Q: What does r2SCAN give for Cr2MnGe (P4/nmm)?
A: The energy of formation is 0.00 eV per atom.

Task: estimate the r2SCAN+U result for BaCoPtO4 (P-1).
Answer: energy of formation -1.57 eV per atom

Task: estimate the r2SCAN result for YGa4N5 (Cmc2_1).
Answer: energy of formation -0.82 eV per atom

Task: estimate the r2SCAN+U result for VSbO4 (vanadium antimonate) (I4_1md).
Answer: energy of formation -2.09 eV per atom

Q: What does r2SCAN give for Al3OF7 (Pmn2_1)?
A: The energy of formation is -3.71 eV per atom.

Q: What does r2SCAN give for Co2Rh3Ge3 (Pbam)?
A: The energy of formation is -0.26 eV per atom.

Task: estimate the r2SCAN result for Ba2CuTaTe5 (P1).
Answer: energy of formation -1.06 eV per atom

Q: What does r2SCAN+rVV10 give for YBe[BO3(OH)](OH) (P2_1)?
A: The energy of formation is -2.61 eV per atom.

Task: estimate the r2SCAN+rVV10 result for GeSbBr8 (R-3m).
Answer: energy of formation -0.55 eV per atom

Task: estimate the r2SCAN+rVV10 result for CaLuAgTe3 (R3m).
Answer: energy of formation -1.26 eV per atom

Q: What does r2SCAN+rVV10 give for NbSeF2 (Cmmm)?
A: The energy of formation is -2.41 eV per atom.

Q: What does r2SCAN+U give for In2CrO3 (P6_3/mcm)?
A: The energy of formation is -1.44 eV per atom.